The reaction ZrCl4 → ZrCl3* + Cl* at a full inhibitor layer of aniline (bound by aniline → C6H6N* + ½ H2; 4.5 per nm²), less one molecule per cell, on pristine (100) surface of TiN (in-plane cell area 1.78 nm², pressure of the gas 10 Pa) was studied in transition-state theory on r2SCAN+rVV10 (remark: not checked against measurements; an unconfirmed saddle; its electronic state is in doubt; with estimated vibrations), where its log10(A / s⁻¹) for the reaction from the adsorbed state at 250 °C equals 13.1.

Within transition-state theory on r2SCAN+rVV10, the reaction [C8H18O3P]* + HfCl4 → Cl* + [C8H18O3P]HfCl3* at a full inhibitor layer of octylphosphonic acid (bound by OctPO3H2 → PC8H18O3* + ½ H2; 5.7 per nm²) on clean Ru(0001) (in-plane cell area 1.57 nm², pressure of the gas 10 Pa) (remark: not checked against measurements; a lower path may exist; from a constrained structure, not a true saddle; the top may be a constrained point on the way into the layer; with estimated vibrations) is found to have a log10(A / s⁻¹) for the reaction from the adsorbed state at 250 °C of 12.4 and a log10[k(250 °C)/s⁻¹] for the adsorbed precursor state reacting of -21.5.

The reaction Ru(tmm)(CO)3 → Ru(tmm)(CO)2* + CO* (Ru(tmm)(CO)3 = tricarbonyl(trimethylenemethane)ruthenium) at a full inhibitor layer of butylamine (bound by BuNH2 → C4H10N* + ½ H2; 6.1 per nm²), less one molecule per cell, on clean Cu(111) (in-plane cell area 1.48 nm², pressure of the gas 10 Pa) was studied in transition-state theory on r2SCAN+rVV10 (remark: not checked against measurements; an unconfirmed saddle; with estimated vibrations), where its log10(A / s⁻¹) for the reaction from the adsorbed state at 250 °C equals 12.6, its log10[k(250 °C)/s⁻¹] for the adsorbed precursor state reacting equals -10.9, its common logarithm of the rate coefficient for the reverse process (per second) at 250 °C equals 11.6 and its log10 of the forward turnover frequency in s⁻¹ at 250 °C, neglecting the reverse reaction equals -20.3.

The reaction Hf(NMe2)4 → HfC8H24N4(H)* (in which the surface's O-H bond parts, with what it took from the surface in brackets; Hf(NMe2)4 = tetrakis(dimethylamido)hafnium) at a full inhibitor layer of (3-aminopropyl)triethoxysilane (bound by APTES + H* → SiC7H18NO2* + C2H6O; 1.7 per nm²), less one molecule per cell, on amorphous HfO2 with 6.7 OH per nm² (1.19 nm² cell, gas at 10 Pa) was studied in transition-state theory on r2SCAN+rVV10 (remark: not checked against measurements; from a constrained structure, not a true saddle; one patch of a glass that a learned potential made; the reference layer relaxed to a lower form; with estimated vibrations), where its log10(A / s⁻¹) for the reaction from the adsorbed state at 250 °C equals 13.1 and its log10[k(250 °C)/s⁻¹] for the adsorbed precursor state reacting equals 9.0.

The reaction [C8H18O3P]H* + MoCl5 → [C8H18O3P]MoCl4* + HCl at a full inhibitor layer of octylphosphonic acid (bound by OctPO3H2 → PC8H18O3* + ½ H2; 5.4 per nm²) on bare W(110) (1.48 nm² cell, gas at 10 Pa) was studied in transition-state theory on r2SCAN+rVV10 (remark: not checked against measurements; each molecule is taken to wait as the bound ion; from a constrained structure, not a true saddle; the adsorbed precursor is ionized, so this holds only at about one per cell; with estimated vibrations), where its log10(A / s⁻¹) for the reaction from the adsorbed state at 400 °C equals 11.4 and its log10[k(400 °C)/s⁻¹] for the adsorbed precursor state reacting equals -12.3.

Within transition-state theory on r2SCAN+rVV10, the reaction Ge-H* + MoCl5 → Ge-MoCl4* + HCl at a full inhibitor layer of (dimethylamino)trimethylsilane (bound by SiMe3(NMe2) + H* → SiC3H9* + C2H7N; 3.3 per nm²), less one molecule per cell, on Si<sub>0.5</sub>Ge<sub>0.5</sub>(100) terminated with OH on the Si atom and H on the Ge atom of every dimer, on alternate sides of the row (in-plane cell area 1.22 nm², pressure of the gas 10 Pa) (remark: not checked against measurements; an electron may have moved between the precursor and the surface; from a constrained structure, not a true saddle; one random arrangement of the alloy; with estimated vibrations) is found to have a log10(A / s⁻¹) for the reaction from the adsorbed state at 400 °C of 12.6 and a log10[k(400 °C)/s⁻¹] for the adsorbed precursor state reacting of -0.6.

The reaction N-H* + Hf(NMe2)4 → N-Hf(NMe2)3* + HNMe2 (Hf(NMe2)4 = tetrakis(dimethylamido)hafnium) at a full inhibitor layer of 1,2-ethanedithiol (bound by ethanedithiol + NH2* → C2H5S2* + NH3; 3.4 per nm²), less one molecule per cell, on amorphous Si3N4 with 4.3 NH2 and 4.3 NH per nm² (1.16 nm² cell, gas at 10 Pa) was studied in transition-state theory on r2SCAN+rVV10 (remark: not checked against measurements; its edge-sharing tetrahedra may be unusually reactive; one patch of a glass that a learned potential made; the reference layer relaxed to a lower form; the slab has a lower form; with estimated vibrations), where its log10(A / s⁻¹) for the reaction from the adsorbed state at 250 °C equals 9.9 and its log10[k(250 °C)/s⁻¹] for the adsorbed precursor state reacting equals -9.5.

The reaction O-H* + AlHMe2 → O-AlHMe* + CH4 (AlHMe2 = hydridodimethylaluminium) at a full inhibitor layer of (dimethylamino)trimethylsilane (bound by SiMe3(NMe2) + H* → SiC3H9* + C2H7N; 0.7 per nm²) on methylated amorphous SiO<sub>2</sub> with 2.8 × 10¹⁴ Si-CH<sub>3</sub>/cm² and 1.4 × 10¹⁴ OH/cm² (SiOCH model) (in-plane cell area 1.45 nm², pressure of the gas 10 Pa) was studied in transition-state theory on r2SCAN+rVV10 (remark: not checked against measurements; one patch of a glass that a learned potential made; the slab may have a lower form; with estimated vibrations), where its log10(A / s⁻¹) for the reaction from the adsorbed state at 250 °C equals 13.3 and its log10[k(250 °C)/s⁻¹] for the adsorbed precursor state reacting equals -0.4.

The reaction O-[C10H23Si]* + MoO2Cl2 → O-MoOCl2(O[C10H23Si])* at a full inhibitor layer of (dimethylamino)dimethyl(octyl)silane (bound by SiMe2(nOct)(NMe2) + H* → SiC10H23* + C2H7N; 2.7 per nm²), less one molecule per cell, on amorphous Al2O3 with 7.2 OH per nm² (1.11 nm² cell, gas at 10 Pa) was studied in transition-state theory on r2SCAN+rVV10 (remark: not checked against measurements; one patch of a glass that a learned potential made; the slab has a lower form; with estimated vibrations), where its log10(A / s⁻¹) for the reaction from the adsorbed state at 400 °C equals 10.2 and its log10[k(400 °C)/s⁻¹] for the adsorbed precursor state reacting equals 3.9.

The reaction Ru(EtCp)* + H2 → RuH(EtCp)* + H* (with that H on an atom that held the fragment) on amorphous TiO<sub>2</sub> surface with an OH density of 4.1 nm⁻² and chemisorbed O-Ru(EtCp)* formed when Ru(EtCp)(NC4H4) reacts at O-H* and releases pyrrole (in-plane cell area 1.46 nm², pressure of the gas 10 Pa) was studied in transition-state theory on r2SCAN+rVV10 (remark: not checked against measurements; one patch of a glass that a learned potential made; with estimated vibrations), where its log10(A / s⁻¹) for the reaction from the adsorbed state at 250 °C equals 14.5 and its log10[k(250 °C)/s⁻¹] for the adsorbed precursor state reacting equals 1.8.

The reaction Ru(chd)(CO)3 → C9H7O3Ru* + H* (by C-H scission; Ru(chd)(CO)3 = tricarbonyl(1,3-cyclohexadiene)ruthenium) on amorphous WO<sub>3</sub> with an OH density of 4.1 nm⁻², as a model of native W oxide (in-plane cell area 1.46 nm², pressure of the gas 10 Pa) was studied in transition-state theory on r2SCAN+rVV10 (remark: this method missed its lab check on sticking probabilities; a higher saddle may lie on the way; an unconfirmed saddle; an upper limit; one patch of a glass that a learned potential made; with estimated vibrations), where its log10(A / s⁻¹) for the reaction from the adsorbed state at 250 °C equals 11.8 and its log10[k(250 °C)/s⁻¹] for the adsorbed precursor state reacting equals -7.7.

The reaction O-H* + Ru(tmm)(CO)3 → O-Ru(CO)3(tmm·H)* (Ru(tmm)(CO)3 = tricarbonyl(trimethylenemethane)ruthenium) at a full inhibitor layer of (dimethylamino)trimethylsilane (bound by SiMe3(NMe2) + H* → SiC3H9* + C2H7N; 2.8 per nm²) on w-CoO(0001) with a bridging OH density of 5.7 × 10¹⁴ cm⁻² (Co native oxide model) (in-plane cell area 1.40 nm², pressure of the gas 10 Pa) was studied in transition-state theory on r2SCAN+rVV10 (remark: not checked against measurements; from a constrained structure, not a true saddle; with estimated vibrations), where its log10(A / s⁻¹) for the reaction from the adsorbed state at 250 °C equals 12.9 and its log10[k(250 °C)/s⁻¹] for the adsorbed precursor state reacting equals -31.0.